Crystal  Symmetry  Method  Average distance d$_{avg}$ from Cs to the 16 nearest atoms [Å]  Average distance d$_{avg}$ from Rb to the 16 nearest atoms [Å]
monoclinic ordered Cs$_{0.5}$Rb$_{0.5}$SnBi  No. 8  r²SCAN  4.362  4.360